Calculated properties

## monoclinic PdAuCuSn4 (space group P2/m)
r2SCAN+D3(BJ)-ATM results
density of states within about 0.4 eV of the Fermi level: 0.362 states/eV per atom

## ZrIn3 (space group I4/mmm), neutral In vacancy (site 1 of 2), 36-atom cell
r2SCAN results
density of states within about 0.4 eV of the Fermi level: 0.454 states/eV per atom

## mitrofanovite Pt3Te4 (space group R-3m), Zr substituting for Pt (next to 3 Pt and 3 Te), 1 in 12
r2SCAN+SOC results
density of states within about 0.4 eV of the Fermi level: 0.366 states/eV per atom

## cubic WMo3 (space group Pm-3n), V_Mo^{0} center, 32 atoms per supercell
HISS results
density of states within about 0.4 eV of the Fermi level: 0.428 states/eV per atom

## TiSi2 (space group P3212), Pd substituting for Si, 1 in 18
r2SCAN results
density of states within about 0.4 eV of the Fermi level: 0.472 states/eV per atom

## rhombohedral PtNi2Sn4 (space group R-3m), Sn_i^{0} center, 28 atoms per supercell
r2SCAN results
density of states within about 0.4 eV of the Fermi level: 0.341 states/eV per atom

## tetragonal Zr4NbGa3 (space group I4/mcm), Ta_Zr center, doped with 4.17% tantalum
r2SCAN+SOC results
density of states within about 0.4 eV of the Fermi level: 0.894 states/eV per atom

## Sn3Ge13 (space group Cm), neutral Sn vacancy (site 3 of 3), 48-atom cell
r2SCAN results
remark: doubtful: a label or description may not fit the structure that was computed
density of states within about 0.4 eV of the Fermi level: 0.137 states/eV per atom